Calculated properties

compound & space group & method & remark & heat of formation [eV/atom] \\
\hline
Cu3TaSSe3 & R3m & BEEF-vdW & - & -0.55 \\
monoclinic AlGaS$_{2}$Se & Cm, #8 & PBEsol+D3(BJ) & doubtful: it includes the strain energy of another functional's geometry & -0.82 \\
CsCuBi2S4 & Cmcm & HSE & - & -0.59 \\
rhombohedral AlRu$_{4}$Ta$_{2}$Ti & R$\bar{3}$m, #166 & r²SCAN & - & -0.72 \\
rhombohedral N$_{8}$Sc$_{5}$Ti$_{3}$ & R$\bar{3}$m, #166 & GGA-PBEsol & - & -2.03 \\
orthorhombic CdS$_{2}$Se$_{3}$Zn$_{4}$ & Imm2, #44 & optPBE-vdW & doubtful: it includes the strain energy of another functional's geometry & -0.75 \\
rhombohedral Co$_{2}$NiPd$_{2}$ & R3m, #160 & GGA-PBEsol & - & 0.08 \\
trigonal In$_{6}$Ni$_{3}$Pd & P3m1, #156 & r²SCAN & - & -0.29 \\
triclinic Ge$_{3}$OSe$_{5}$ & P1, #1 & r²SCAN & - & -0.43 \\
Ti4Pd2SiGe3 & Amm2 & PET-OMAD-S (machine-learned potential) & - & -0.74 \\
α-B$_{3}$BiO$_{6}$ & C2, #5 & DFT-LDA & doubtful: it includes the strain energy of another functional's geometry & -2.44 \\
monoclinic Ni$_{6}$Sc$_{2}$Si & C2/m, #12 & HSE & doubtful: it includes the strain energy of another functional's geometry & -0.51 \\
hexagonal InSe$_{2}$V & P$\bar{6}$m2, #187 & GGA-PBEsol & - & -0.62 \\
orthorhombic PbSe$_{2}$Sn$_{3}$Te$_{2}$ & Cmmm, #65 & PET-OMAD-S (machine-learned potential) & - & -0.35 \\
monoclinic CuFeNi$_{2}$Ru$_{2}$ & C2, #5 & rVV10 & not the ground state; doubtful: it includes the strain energy of another functional's geometry & 0.21 \\
orthorhombic CrGaTaV$_{5}$ & Pmm2, #25 & GGA-PBEsol & - & -0.09 \\
Ca5Au4Ge & P4/mmm & GGA-PBEsol & - & -0.72 \\
monoclinic Br$_{5}$ClKV$_{2}$ & Cm, #8 & GGA-PBEsol & - & -1.26 \\
Hf2Pd3In & P-3m1 & HSE & doubtful: it includes the strain energy of another functional's geometry & -0.82 \\
triclinic Ba$_{4}$Br$_{2}$C$_{2}$ClIN$_{4}$ & P1, #1 & SCAN & doubtful: it includes the strain energy of another functional's geometry & -1.71 \\
monoclinic SbSc$_{6}$Se$_{5}$ & C2/m, #12 & r²SCAN & - & -1.70 \\
orthorhombic CaIn$_{6}$Pd$_{6}$ & Immm, #71 & r2SCAN+SOC & doubtful: it includes the strain energy of another functional's geometry & -0.59 \\
monoclinic ordered W$_{0.2}$Mo$_{0.8}$S$_{2}$ & Cm, #8 & rVV10 & - & -0.96 \\
tetragonal ordered Mg$_{0.2}$Cd$_{0.8}$S & I$\bar{4}$, #82 & GGA-PBEsol & - & -0.78 \\